Calculated properties

[transition-state theory on rev-vdW-DF2//r2SCAN+rVV10] adatom-reconstructed clean Ge(111)-2×2, reaction SiF4(g) → SiF3* + F* (dissociative adsorption; SiF3 goes to the Ge rest atom and F to the Ge adatom) at an adatom and the nearest rest atom (bare Ge and bare Ge), A = 1.66 nm² per surface cell (remark: r2SCAN+rVV10 missed its lab check on barriers; a higher saddle may lie on the way): log10 r (r in s⁻¹ per free site), from the gas phase at 1 Torr and 300 °C = -2.9, log10 r (r in s⁻¹ per free site), from the gas phase at 1 Torr and 400 °C = -2.1, log10 r (r in s⁻¹ per free site), from the gas phase at 1 Torr and 500 °C = -1.5, log10 of the rate constant in s⁻¹ from the adsorbed state at 300 °C = 5.5, log10 of the rate constant in s⁻¹ from the adsorbed state at 400 °C = 6.4
[transition-state theory on rev-vdW-DF2//r2SCAN+rVV10] amorphous-phase SiO2, θ(F) = 4.1 nm⁻², etch step (*O)2SiF2 + CF3(g) → (*O)SiF2(CF3) + *O• (CF3• breaking the Si-O back bond, from the Si side; once the site has reacted with 1 HF), site with one Si atom initially bonded to two F (1.56, 1.57 Å) and two O (1.60, 1.60 Å), 1.45 nm² surface cell (remark: r2SCAN+rVV10 missed its lab check on barriers; one patch of a glass that a learned potential made; one site of one small amorphous model; semilocal DFT tends to lower or remove radicals' barriers; the surface is metastable, as it has a lower form): log10 r (r in s⁻¹ per free site) from the gas phase at 1 Torr, 25 °C = -34.8, log10 r (r in s⁻¹ per free site) from the gas phase at 1 Torr, 250 °C = -19.0, log10 r (r in s⁻¹ per free site) from the gas phase at 1 Torr, 600 °C = -10.4, log10 of the rate constant (s⁻¹) from the adsorbed state at 25 °C = -26.8, log10 of the rate constant (s⁻¹) from the adsorbed state at 250 °C = -10.3
[transition-state theory on HSE06-D3(BJ)//r2SCAN+rVV10 with a ωB97M-V cluster correction] Si0.5Ge0.5(100)-(2×1), with one H on each dimer atom, etch step H2O2(g) → H2O (near the surface, with no covalent bond to it) + O (on its neighbour Si and a further Si), with the surface's Si-Si parted (the first reaction of H2O2 near the Ge-Si back bond of (*Si)2(*SiH)GeH), near the site: one Si atom starts bonded to Si at 2.35, Ge at 2.38, Ge at 2.40, Ge at 2.41 Å, 1.22 nm² cell (remark: r2SCAN+rVV10 missed its lab check on barriers; another bond may react more easily; one random arrangement of the alloy): log10 r (r in s⁻¹ per free site) from the gas phase at 1 Torr, 25 °C = -13.4, log10 r (r in s⁻¹ per free site) from the gas phase at 1 Torr, 250 °C = -6.6, log10 r (r in s⁻¹ per free site) from the gas phase at 1 Torr, 600 °C = -2.7, log10 of the rate constant (s⁻¹) from the adsorbed state at 25 °C = -7.5, log10 of the rate constant (s⁻¹) from the adsorbed state at 250 °C = 0.8, log10 of the rate constant (s⁻¹) from the adsorbed state at 600 °C = 5.3
[transition-state theory on RPBE//r2SCAN+rVV10] Si(100)-(2×1) with a monolayer of hydrogen (one H on every dimerized Si), reaction Si-H* + WCl5 → Si-WCl4* + HCl (ligand exchange on a hydrogen-ended surface), in-plane supercell area of 1.18 nm² (remark: not checked against measurements): log10 of the barrier-crossing rate in s⁻¹ per vacant site from the gas phase at 100 °C and 1 Torr = -23.2, log10 of the barrier-crossing rate in s⁻¹ per vacant site from the gas phase at 200 °C and 1 Torr = -18.3, log10 of the barrier-crossing rate in s⁻¹ per vacant site from the gas phase at 300 °C and 1 Torr = -15.0, log10 of the barrier-crossing rate in s⁻¹ per vacant site from the gas phase at 400 °C and 1 Torr = -12.7
[transition-state theory on rev-vdW-DF2//r2SCAN+rVV10] β-ZrF4(100) surface, ligand transfer F* + SiHCl(CH3)2 → H* + SiFCl(CH3)2, which hands H to a top Zr atom (originally bonded to 6 F), surface area of 1.54 nm² per cell (remark: r2SCAN+rVV10 missed its lab check on barriers; a lower path may exist; the products lie above the transition state): log10 r (r in s⁻¹ per free site) from the gas phase at 1 Torr, 150 °C = -5.9, log10 r (r in s⁻¹ per free site) from the gas phase at 1 Torr, 250 °C = -4.9, log10 r (r in s⁻¹ per free site) from the gas phase at 1 Torr, 350 °C = -4.1, log10 of the rate constant (s⁻¹) from the adsorbed state at 150 °C = 1.2, log10 of the rate constant (s⁻¹) from the adsorbed state at 250 °C = 3.2, log10 of the rate constant (s⁻¹) from the adsorbed state at 350 °C = 4.5
[transition-state theory on HSE06-D3(BJ)//r2SCAN+rVV10] bare monoclinic HfO2(001), etch step CF3I(g) → CF3 (on 1 O) + I (on 2 Hf), with the surface's O-Hf and Hf-O formed, and O-Hf and Hf-O parted (CF3I breaking its C-I bond), 1.06 nm² cell (remark: not checked against measurements; the surface is metastable, as it has a lower form): log10 r (r in s⁻¹ per free site) from the gas phase at 1 Torr, 250 °C = -10.0, log10 r (r in s⁻¹ per free site) from the gas phase at 1 Torr, 600 °C = -5.5, log10 of the rate constant (s⁻¹) from the adsorbed state at 25 °C = -19.2, log10 of the rate constant (s⁻¹) from the adsorbed state at 250 °C = -5.7, log10 of the rate constant (s⁻¹) from the adsorbed state at 600 °C = 1.6
[transition-state theory on r2SCAN+rVV10] hydroxylated α-Al2O3(0001) surface with 15.3 nm⁻² of bridging OH, reaction O-BCl2* + H2O → O-BCl(OH)* + HCl (co-reactant's ligand exchange; following O-H* + BCl3 → O-BCl2* + HCl; the grafted B is bonded to one O of the surface), in-plane supercell area of 1.37 nm² (remark: this method missed its lab check on barriers; a lower path may exist): log10 of the barrier-crossing rate in s⁻¹ per vacant site from the gas phase at 100 °C and 1 Torr = 4.6, log10 of the barrier-crossing rate in s⁻¹ per vacant site from the gas phase at 200 °C and 1 Torr = 3.8, log10 of the barrier-crossing rate in s⁻¹ per vacant site from the gas phase at 300 °C and 1 Torr = 3.3, log10 of the barrier-crossing rate in s⁻¹ per vacant site from the gas phase at 400 °C and 1 Torr = 2.9, log10 of the rate constant (s⁻¹) for reaction from the adsorbed state at 100 °C = 6.1, log10 of the rate constant (s⁻¹) for reaction from the adsorbed state at 200 °C = 7.2
[transition-state theory on HSE06-D3(BJ)//r2SCAN+rVV10 with a ωB97M-V cluster correction] C(100)-(2×1):H diamond with one H per dimer C, etch step (*C)2(*CH)CH + H2O(g) → (*C)2CH(OH) + *CH2 (H2O breaking the C-C dimer bond), simulation cell of 1.01 nm² (remark: r2SCAN+rVV10 missed its lab check on barriers; the saddle may be that of another motion): log₁₀ of the barrier-crossing rate (s⁻¹ per free site) from the gas phase at 25 °C and 1 Torr = -60.2, log₁₀ of the barrier-crossing rate (s⁻¹ per free site) from the gas phase at 250 °C and 1 Torr = -32.6, log₁₀ of the barrier-crossing rate (s⁻¹ per free site) from the gas phase at 600 °C and 1 Torr = -17.7, log10 of the rate constant in s⁻¹ for reaction from the adsorbed state at 25 °C = -53.7
[transition-state theory on ωB97M-V//r2SCAN+rVV10 with a CCSD(T) cluster correction] Si3N4(0001) (beta phase) with surface concentrations of 6.0 × 10¹⁴ F/cm² and 6.0 × 10¹⁴ NH/cm², ligand transfer F* + SiCl3(CH3) → Cl* + SiFCl2(CH3), which hands Cl to a top Si atom (originally bonded to 3 N and 1 F), surface area of 1.50 nm² per cell (remark: r2SCAN+rVV10 missed its lab check on barriers): log10 r (r in s⁻¹ per free site) from the gas phase at 1 Torr, 150 °C = -24.8, log10 r (r in s⁻¹ per free site) from the gas phase at 1 Torr, 250 °C = -20.0, log10 r (r in s⁻¹ per free site) from the gas phase at 1 Torr, 350 °C = -16.7, log10 of the rate constant (s⁻¹) from the adsorbed state at 150 °C = -18.0, log10 of the rate constant (s⁻¹) from the adsorbed state at 250 °C = -12.4, log10 of the rate constant (s⁻¹) from the adsorbed state at 350 °C = -8.6
[transition-state theory on rev-vdW-DF2//r2SCAN+rVV10] 4H-SiC(0001), with one OH on each top Si atom, reaction O-H* + AlMe3 → O-AlMe2* + CH4 (first ligand exchange), 0.98 nm² cell (remark: r2SCAN+rVV10 missed its lab check on barriers; a lower path may exist; on the hexagonally stacked one of this polytype's two terraces): log10 of the barrier-crossing rate in s⁻¹ per vacant site from the gas phase at 100 °C and 1 Torr = 2.5, log10 of the barrier-crossing rate in s⁻¹ per vacant site from the gas phase at 200 °C and 1 Torr = 1.7, log10 of the barrier-crossing rate in s⁻¹ per vacant site from the gas phase at 300 °C and 1 Torr = 1.2, log10 of the barrier-crossing rate in s⁻¹ per vacant site from the gas phase at 400 °C and 1 Torr = 0.8, log10 of the rate constant (s⁻¹) for reaction from the adsorbed state at 100 °C = 8.0, log10 of the rate constant (s⁻¹) for reaction from the adsorbed state at 200 °C = 8.9
[transition-state theory on RPBE//r2SCAN+rVV10] otherwise H-covered AlN(0001), reaction GaCl(g) + NH2* → NH(GaHCl)* (insertion in a surface bond) at a surface Al atom, H on three top atoms in four, a neighbouring Al bears H, 1.00 nm² cell (remark: not checked against measurements; a lower path may exist; the surface rearranged as it relaxed): log10 r (r in s⁻¹ per free site), from the gas phase at 1 Torr and 1100 °C = -2.1, log10 r (r in s⁻¹ per free site), from the gas phase at 1 Torr and 1350 °C = -1.4, log10 r (r in s⁻¹ per free site), from the gas phase at 1 Torr and 1600 °C = -0.9, log10 of the rate constant in s⁻¹ from the adsorbed state at 1100 °C = 4.3, log10 of the rate constant in s⁻¹ from the adsorbed state at 1350 °C = 5.6, log10 of the rate constant in s⁻¹ from the adsorbed state at 1600 °C = 6.6
[transition-state theory on HSE06-D3(BJ)//r2SCAN+rVV10] α-AlF3 (11-20), ligand transfer F* + B(CH3)3 → CH3* + BF(CH3)2, which hands CH3 to a top Al atom (originally bonded to 5 F), surface area of 1.39 nm² per cell (remark: r2SCAN+rVV10 missed its lab check on barriers; the products lie above the transition state): log10 r (r in s⁻¹ per free site) from the gas phase at 1 Torr, 150 °C = 1.4, log10 r (r in s⁻¹ per free site) from the gas phase at 1 Torr, 250 °C = 1.1, log10 r (r in s⁻¹ per free site) from the gas phase at 1 Torr, 350 °C = 0.9, log10 of the rate constant (s⁻¹) from the adsorbed state at 150 °C = 9.7, log10 of the rate constant (s⁻¹) from the adsorbed state at 250 °C = 10.6, log10 of the rate constant (s⁻¹) from the adsorbed state at 350 °C = 11.2